Simulation summary

r2SCAN on r2SCAN+rVV10 geometries gives a C atom (in C2H6N; bonded to 3 H and N; one of 2 alike) of the adsorbed product of the step Ta(NMe2)5 → Ta(NMe2)4* + NMe2* on pristine Cu(111) (adsorbed at a surface density of 1.14 × 10¹⁴ per cm²) (remark: the product may have lower forms; the hole is probably overscreened in this small cell) a final-state partial charge on C from Bader analysis, including the charge of the core hole of -0.78 e and a change in adsorbate Bader electron population from the ground state to the core-hole state (overestimates electron transfer) of 0.58.
PBEsol (partly with r2SCAN force constants) + T-matrix gives Si_In in zinc-blende InAs (F-43m, no. 216) (q = +1) (remark: not checked against measurements; the defect's scattering is probably a little low; a charged defect's resonance can depend on the cell's size; the host's gap nearly or wholly closes in this functional) a lowest-lying phonon scattering resonance frequency, phase-shift derived, sharp or broad of 2.4 THz.
HSE gives a C_Al-H_i pair in alpha-Al2O3 (most stable geometry for each charge state) (remark: depends on the cell's size; not checked against measurements) a min eig(Pij), elastic dipole tensor, q = +2, EF − E_VBM = 0 (positive for expansion) of -2.1 eV, a middle eigenvalue of the elastic dipole tensor, charge state +2, EF at the valence band maximum (positive for lattice expansion) of 1.2 eV and a largest principal elastic dipole component, q = +2, Fermi level referenced to and set at the VBM (positive sign for lattice dilation) of 34.1 eV.
r²SCAN predicts that a Ga atom (bonded to 3 O and 1 H; to 4 O without the defect; 1.73 Å from the defect) at an O vacancy holding two H (charge 0; as two H on metals; the missing O was bonded to 3 Ga; nearest metals Ga at 1.8 Å, Ga at 2.1 Å, Ga at 2.2 Å, Zn at 3.4 Å and Ga at 3.5 Å) in amorphous Ga-Zn mixed oxide with a molar Ga-to-Zn ratio of 2:1 (remark: such values missed their lab check; a learned potential made the glass) has a NQCC C_Q for Ga-71 of 27.9 MHz and a quadrupolar asymmetry parameter ηQ of 0.78.
transition-state theory with Eckart tunneling on ωB97M-V//ωB97X-D3(BJ) gives the reaction of SiH3N(CH3)2 with CH3SH to form SiH3SCH3 and HN(CH3)2 in the gas phase (remark: this method missed its lab check on rates; part of the path wasn't followed, so the barrier may be higher) a log10 per-collision reaction probability (HPL, 100 °C) of -14.7, a log10 per-collision reaction probability (HPL, 200 °C) of -12.8, a log10 per-collision reaction probability (HPL, 300 °C) of -11.5 and a log10 per-collision reaction probability (HPL, 400 °C) of -10.6.
GGA-PBEsol predicts that the 8-formula-unit BaZrO3 perovskite supercell with 1 Zn substituted for Ba (zero-stress geometry, space group P1, pseudocubic axes labelled so that a ≤ b ≤ c) (remark: the same calculation in r2SCAN+rVV10 missed its lab check; the cell is polar, so this may be a frozen ferroelectric's response) has an a-axis soft-mode frequency of 219 cm-1, a frequency of the soft mode polarized along b of 192 cm-1, a soft-mode wavenumber along c of 201 cm-1, a relative weight of the soft mode in the phonon part of the permittivity (E ∥ a) of 0.11, a proportion of the ionic dielectric response along b arising from the soft phonon of 0.19 and a soft-mode fraction of the ionic dielectric constant along c of 0.10.
LAK on r2SCAN geometries predicts that a Zn atom (with a share of the trapped electrons; neighbours O at 1.93, 2.02 and 2.17 Å; nearest metal Zn at 2.43 Å; 1.61 Å from the defect) at an O vacancy with one H 2.6 Å away (charge -1; as H on metal; the missing O was bonded to 4 Zn; the metals nearest to the vacant site are Zn at 1.5 Å, Zn at 1.6 Å, Zn at 1.8 Å, Zn at 2.1 Å and Zn at 3.5 Å) in amorphous Ga-Zn mixed oxide with a molar Ga-to-Zn ratio of 1:2 (remark: such values missed their lab check; a learned potential made the glass; metals trap two of the electrons, and in HSE06 such forms are almost never as stable as charge +1) has a nuclear quadrupole coupling constant C_Q of ⁶⁷Zn of 28.7 MHz and a quadrupolar asymmetry parameter ηQ of 0.54.
transition-state theory on r2SCAN+rVV10 predicts that the etch step CHF3(g) → CHF2 (on 1 O) + F (on 1 Ge) (CHF3 breaking its C-F bond) on bare (110) surface of rutile GeO2 (1.07 nm² slab model) (remark: not checked against measurements; a lower path may exist; sensitive to the slab's thickness) has a log₁₀[r(1 Torr, 25 °C)/s⁻¹] for reaction from the gas phase (r per free site) of -6.6, a log₁₀[r(1 Torr, 250 °C)/s⁻¹] for reaction from the gas phase (r per free site) of -3.3, a log₁₀[r(1 Torr, 600 °C)/s⁻¹] for reaction from the gas phase (r per free site) of -1.3, a log₁₀ of the surface reaction rate constant k (s⁻¹) from the adsorbed state at 25 °C of -6.2, a log₁₀ of the surface reaction rate constant k (s⁻¹) from the adsorbed state at 250 °C of 1.6 and a log₁₀ of the surface reaction rate constant k (s⁻¹) from the adsorbed state at 600 °C of 5.8.
DD-r2SCAN predicts that La_Zr in monoclinic ZrO2 (total magnetic moment 1 μB for q = 0 and 0 μB for q = -1) (remark: the same atoms are lower as another defect; such values missed their lab check) has a vertical transition energy for radiative electron capture, initial charge state 0 of 3.25 eV.
binary-encounter-Bethe (BEB) theory on G0W0 levels//ωB97X-D3(BJ) predicts that gaseous B(SH) (name: (sulfanyl)boron) (remark: this method missed its lab check) has a peak electron-impact TICS of 6.24 Å².
r2SCAN-D4//ωB97X-D3(BJ) gives the gas-phase dissociative electron attachment e⁻ + Mg(NEtMe)2 → Mg(NEtMe) + NEtMe⁻ (remark: not checked against measurements) a thermochemical threshold at 0 K of 2.21 eV.
detailed balance with unit sticking on rev-vdW-DF2 gives RhCl3* on Rh(100) (remark: this method missed its lab check on binding energies; a pose with a barely broken bond is lower; some starts fell apart, so it may be short-lived) a log10 of the rate constant for desorption in s⁻¹ at 200 °C of -35.6, a log10 of the rate constant for desorption in s⁻¹ at 300 °C of -26.1 and a log10 of the rate constant for desorption in s⁻¹ at 400 °C of -19.6.
r2SCAN+rVV10//rev-vdW-DF2 gives SiH2I2* dissociation to SiH2I* + I* on the (112) face of Si-terminated tetragonal MoSi2 carrying 2.4 (CH3)3CN per nm² (lateral cell area: 1.65 nm²) (remark: the same calculation in rev-vdW-DF2 missed its lab check on clean surfaces' barriers; any barrier to entering the layer is left out) a transition-state level on the energy profile, with the gas-phase reactant as zero of 0.01 eV.
HSEsol predicts that an In_Zn-N_O pair in zincite (ZnO) (most stable geometry for each charge state) (remark: not checked against measurements) has a lowest eigenvalue of the elastic dipole tensor in charge state 0 (positive for lattice expansion) of 6.8 eV, a P2 (q = 0), elastic dipole tensor eigenvalue with P1 ≤ P2 ≤ P3 (positive for expansion) of 7.5 eV and a maximum eigenvalue of the elastic dipole tensor Pij for q = 0 (positive = expansive) of 7.5 eV.
RPBE//r2SCAN+rVV10 predicts that the reaction InCH3(g) + H* → InH(CH3)* (insertion in a surface bond) at a surface N atom on AlN(000-1) covered with H (three-quarter H coverage of the outermost atoms, 1.00 nm² cell) (remark: not checked against measurements) has an adsorption energy E_ads of the reactant (negative = exothermic) of -0.36 eV and a ΔE_rxn (separated reactants → product) of 0.00 eV.
r2SCAN ΔSCF gives the O atom (of those within 4 Å) whose 1s level changes most at an O vacancy holding two H (charge 0) in a-In–Ga–Zn–O with cation ratio In:Ga:Zn = 4:2:3 (remark: not checked against measurements; a learned potential made the glass) an O 1s XPS binding-energy shift from the element's mean in the defect-free film (6-site average) of -0.45 eV, a ΔBE(O 1s) relative to the O mean in the defect-free film (min of 6 sites) of -0.73 eV, a XPS binding-energy shift of O 1s from the oxygen average in the defect-free film (highest value among 6 sites) of 0.05 eV and a 1σ of the O 1s CLS (N = 6 sites) of 0.31 eV.
r2SCAN + Landauer transport predicts that Ta at the Σ3 (112)[1-10] symmetric tilt grain boundary in fcc Ir (substituting for Ir, 2.76 solute atoms per nm²) (remark: this method missed its lab check on pure metals' clean boundaries; the solute hardly binds there; the solute's site lies off the boundary plane; may not be converged) has a RA_doped − RA_clean of 0.128 fΩ m², an area-normalized resistance of 0.703 fΩ m², a mean electron reflectance of 58.5 % and an area-normalized Landauer conductance of 0.8321 ×10¹⁵ S/m².
HSE06 ΔSCF on r2SCAN geometries gives a Ca_Ga-In_Ga pair in monoclinic Ga2O3 (charge -1, on the Ga site with 6 O at 1.94 to 2.07 Å, atom: O with 2 Ga at 1.83 to 2.00 Å, 1 In at 2.17 Å and 1 Ca at 2.27 Å, 2.2 Å from the defect) (remark: such values missed their lab check) an O 1s core-level shift relative to the same site in the perfect crystal of -0.81 eV and a ΔEB(O 1s) relative to the perfect-crystal O site average of -0.71 eV.
r2SCAN+rVV10 predicts that a surface Hf atom (bonded to 5 O and F, and to F of the adsorbate; 3.2 Å below the adsorbate-free surface's top heavy atom) beside reacted HF (split into F (on Hf) and H (on O)) on amorphous HfO2 with 6.7 F atoms/nm² (adsorbed at a surface density of 0.84 × 10¹⁴ per cm²) (remark: one small patch, and a learned potential made the glass; the surface is metastable, as it has a lower form; other products may be lower) has a shortest Hf–O bond of 2.06 angstrom, a longest Hf–O bond of 2.70 angstrom, a Hf–F bond length of 2.15 angstrom and a distance from surface Hf to the bonded F atom of the adsorbate of 1.93 angstrom.
r2SCAN+rVV10 predicts that acetic acid adsorbed on amorphous Si3N4 with 4.3 F and 4.3 NH per nm² (intact molecule, surface coverage 0.86 nm^-2) (remark: one small patch, and a learned potential made the glass; the surface is metastable, as it has a lower form; at best metastable, as a reacted form is lower in r2SCAN+rVV10) has a net atoms-in-molecules (Bader) charge on the adsorbate of -0.02 e and a vacuum energy level shift on adsorption of -0.29 eV.
r2SCAN ΔSCF gives a Ga atom (neighbours O at 1.91, 1.92, 1.94 and 2.08 Å; H at 1.65 Å; nearest metal In at 3.15 Å; 1.65 Å from the defect) at an O vacancy holding one H (charge -1; as H on metal; the missing O was bonded to 1 In and 2 Ga; nearest metals Ga at 1.8 Å, Ga at 2.0 Å, In at 2.4 Å, Ga at 2.8 Å and In at 3.1 Å) in amorphous In-Ga mixed oxide with a molar In-to-Ga ratio of 2:1 (remark: not checked against measurements; a learned potential made the glass; it may ionize in a larger cell; metals trap two of the electrons, and in HSE06 such forms are almost never as stable as charge +1; without the cell's charged background, about 0.2 eV higher per unit of positive charge) a Ga 2p core-level binding energy shift relative to the Ga average in the defect-free film of -0.27 eV.
HSE gives La on Hf's site next to Ti on Hf's site in HfSiO4 (I41/amd) (in its lowest form at each charge) (remark: not checked against measurements) a (+/0) thermodynamic transition level above the valence band edge of 0.29 eV, a pressure coefficient of the (+1/0) charge transition level with respect to the valence band edge of -5 meV/GPa and a pressure coefficient of EC − ε(+1/0) of 30 meV/GPa.
r²SCAN gives C on O's site with added H near the interface of amorphous Al2O3 on amorphous InGaZnO4 (3.5 Å into the amorphous InGaZnO4 from interface 2) (remark: one site in one model; includes a wider rearrangement of the stack; an unsure charge correction; the passivant doesn't stay bonded at the defect; not checked against measurements) a passivation reaction energy referenced to H2 molecules, with the Fermi level at mid-gap of amorphous InGaZnO4 (negative = exothermic) of -0.92 eV.
HSE06 on r2SCAN geometries gives an O atom (neighbours Zn at 2.00 Å (which has 4 O), Zn at 2.04 Å (5 O), In at 2.28 Å (5 O), Zn at 2.37 Å (4 O), In at 2.53 Å (5 O); 2.25 Å from the defect) at an O vacancy with one H 2.8 Å away (charge 0; as H on metal; the missing O was bonded to 2 In, 1 Ga and 1 Zn; the metals nearest to the vacant site are In at 1.2 Å, Zn at 1.9 Å, Ga at 2.5 Å, In at 3.2 Å and Zn at 3.4 Å) in a-In–Ga–Zn–O with cation ratio In:Ga:Zn = 1:3:6 (remark: a learned potential made the glass; it may ionize in a larger cell; this form is never the stable one in HSE06) a s-like net spin within the atom's PAW radius of 0.015 electrons and a l = 1 projected spin population in the atom's PAW augmentation sphere of 0.071 electrons.